r2SCAN, intrinsic part, bands filled at 300 K predicts that monoclinic Sb$_{2}$AsSe in No. 8 has a r2SCAN spin Hall conductivity with spin polarization parallel to the spin current of 221 ħ/e S/cm and an intrinsic spin Hall conductivity calculated with r²SCAN of 198 ħ/e S/cm.
r²SCAN predicts that triclinic ZrTiNb$_{2}$O$_{6}$N$_{2}$ in No. 2 has a volume per atom of 10.9 Å3/atom.
r²SCAN gives tetragonal Li$_{4}$ScTi$_{3}$O$_{8}$ in No. 115 a smallest principal plasma frequency ħω_p of 0.21 eV, an ω$_{p}$,mid/ω$_{p}$,max (principal values) of 1, a fraction of incident solar radiation absorbed by a flat surface of 51 %, a visible light transmittance of a film 10 nm thick of 74 %, a −ε′/ε″ (633 nm) of 0.00 and a reflectance at 633 nm of 49 %.
HSE06 predicts that stishovite (silica) has a magnetic moment of 0.00 Bohr magnetons per atom.
r²SCAN predicts that orthorhombic SrWO$_{2}$N in No. 51 has an incompressibility of 216 GPa.
r2SCAN+rVV10 gives orthorhombic BaAlON(102) in No. 61 a γ$_{surf}$ of 1.08 J/m².
r2SCAN, of the electrons alone, at long wavelengths predicts that tetragonal Ba$_{3}$HfNb$_{4}$O$_{15}$ in No. 100 has a birefringence of 0.056 and a refraction index of 2.221.
r²SCAN predicts that orthorhombic PtSiS(001) in No. 61 has an IP of 5.93 eV.